Task: estimate the r2SCAN result for Mg<sub>27</sub>ThB<sub>56</sub> (space group P6/m).
Answer: magnetic moment 0.00 μ_B/atom